Simulation summary

Compound; Space group; Method; Result
Tl3AsSe3; R3m; r2SCAN+rVV10; "basal-plane hole effective mass 1.2 m₀; m*h,∥c 0.32 m₀"
Ba2AsF7; C2/c; DFT-r2SCAN; "mh* (13° from c*) 8.9 m₀; hole effective mass at 13 degrees from the crystallographic a direction 10 m₀; effective hole mass parallel to b 17 m₀"
KSr2USe5; Immm; r2SCAN+rVV10; "effective hole mass parallel to b 0.37 m₀; m*h,∥c 2.8 m₀; mh* along a 11 m₀"
C30H22N8O2; P-1; r2SCAN+rVV10; "hole effective mass mh* at 19° from [010] 2.0 m₀; mh* (19° from a*) 7.0 m₀; mh* (3° from c*) 20 m₀"
Cs2YNpSe4; P2/m; r2SCAN+rVV10; "effective hole mass parallel to b 0.33 m₀; mh* along a 18 m₀"
Rb2MoF6; P-3m1; r2SCAN+U; "basal-plane hole effective mass 14 m₀; m*h,∥c 20 m₀"
Tl2Tb2HfSe6; C2/m; r2SCAN+rVV10; "hole effective mass mh* normal to the (001) plane 0.23 m₀; effective hole mass parallel to b 0.70 m₀; mh* along a 0.95 m₀"
RbThReN4; P2_1/m; DFT-r2SCAN; "hole effective mass at 2 degrees from the crystallographic a direction 3.5 m₀; effective hole mass parallel to b 5.3 m₀; mh* (2° from c*) 39 m₀"